DFT results

Task: estimate the r²SCAN+U result for K8Li3Cr4O16 in P1.
Answer: minimum Cr–O interatomic distance 1.64 Å, minimum Li–O interatomic distance 1.86 Å and minimum K–O interatomic distance 2.58 Å